{"formula": "hafnium zirconate (HfZrO4)", "sg": "Pc", "case": "tungsten at the hafnium position paired with a hydrogen interstitial, polar orthorhombic phase, Hf and Zr in alternate (001) planes, charge -2, spin 1/2, about C1 symmetry, nucleus: Zr with 7 O at 2.03 to 2.35 Å, 3.76 Å from the atom with the most spin", "xc": "HSE06", "spin density integrated over the atom's Voronoi cell [electrons]": 0.005, "s-orbital spin population in the atom's PAW sphere [electrons]": 0.001, "d contribution to the site's PAW-sphere spin magnetisation [electrons]": 0.004}
{"formula": "the reaction WCl6* → WCl5* + Cl* on Si-terminated tetragonal WSi2(112) precovered with 4.8 I per nm²", "case": "1.24 nm² cell", "xc": "rev-vdW-DF2", "remark": "the saddle has no imaginary mode on a rigid slab; the layer rearranges into a higher form than its reference, and a lower one may exist", "W–Cl distance in the transition state, breaking bond [Å]": 2.62, "net charge on the adsorbate at the saddle point (Bader partitioning) [e]": -0.64, "change in forward activation energy on including zero-point energy [eV]": -0.02}
{"formula": "Si_Mg-doped MgZnO2 (Pmc21) at 6.25% site fraction, 1.3×10²¹ Si/cm³", "case": "ordered alloy, neutral dopants in a periodic supercell, undoped r2SCAN lattice parameters, without SOC", "xc": "HSE06 on r2SCAN geometries", "remark": "not checked against measurements", "band velocity renormalization v/v_undoped at the Fermi surface (corrected for Brillouin-zone folding)": 1.03, "band-unfolding weight on the Fermi surface [%]": 89, "Si character of the band at the Fermi surface [%]": 1.5, "contribution of the replaced host atom to the band at the Fermi surface before doping [%]": 0.6}
{"formula": "non-crystalline In–Ga–Zn oxide with [In]:[Ga]:[Zn] = 3:1:1", "case": "O atom (bonded to 2 In and 1 Ga; 2.42 Å from the defect) at interstitial H (charge -1; as H on metal; nearest metals Zn at 1.6 Å, In at 2.0 Å, In at 2.7 Å, Ga at 3.1 Å and In at 3.4 Å)", "xc": "LAK on r2SCAN geometries", "remark": "such values missed their lab check; a learned potential made the glass; usually not the lowest form at this charge", "electric quadrupole coupling constant C_Q of the O-17 nucleus [MHz]": 5.20}